First-principles data

| formula | symmetry | system | theory | remark | result |
|---|---|---|---|---|---|
| TaNbW2Mo8 | P-1 | - | PBEsol | - | density of states within about 0.4 eV of the Fermi level 0.515 states/eV per atom; shear modulus (Hill average) 124.8 GPa; Young's modulus (Hill average) 324.9 GPa; highest zone-centre vibration of the computed cell 274.9 cm⁻¹; energy of mixing from NbWMo4 and TaWMo4 in the C2/m structure 0.163 meV/atom; Poisson's ratio (Hill average) 0.302 |
| ordered Ge0.25Si0.75 | I-42d, no. 122 | +3% axial strain along [100] at fixed cross-section | MACE-MPA-0 (machine-learned potential) | - | energy relative to the unstrained cell 7.155 meV/atom; uniaxial stress, positive in tension 3.615 GPa |
| AgBiCl6Fr2 | Fm-3m, no. 225 | - | PBEsol | - | volume 31 Å³ per atom |
| half-Heusler titanium cobalt antimonide | - | +1.5% biaxial (001) strain at constant perpendicular cell length | PBEsol | - | theoretical band gap 1.0 eV |
| AgInO4Zn2 | I-42m, no. 121 | - | HISS | - | mean electron mass 0.26 electron masses |
| In2SeS | Cm | - | HSE06+D3(BJ) | doubtful: it includes the strain energy of another functional's geometry | energy of formation -0.6 eV per atom |
| Ba2CdO3 | P-3m1, no. 164 | - | optB88-vdW | without LO-TO splitting | top optical phonon 411 cm⁻¹ |
| Al2GaGe | R3m, no. 160 | - | TM | - | density of states within about 0.2 eV of the Fermi level 0.276 states/eV per atom; mean Fermi velocity 9.982 10⁵ m/s |
| Ge3S3SeTe2 | P31m, no. 157 | - | rVV10 | - | energy of formation -0.1 eV per atom |
| HfZr3Br8 | R3m | on the lattice of HfZr3Cl8 | HSE06+D3 | - | mean distance to the nearest neighbour 2.669 Å; mean distance from the Br site to its 3 nearest neighbours 2.675 Å |
| C6MoNb2TaTi2 | C2, no. 5 | -1.5% biaxial (001) strain at constant perpendicular cell length | r2SCAN | - | lowest optical phonon at the zone centre (negative if imaginary) 95.41 cm⁻¹ |
| ordered Sc0.25Ga0.5Al0.25N | P2/m, no. 10 | - | HSE06 | - | theoretical smallest direct gap 3.328 eV |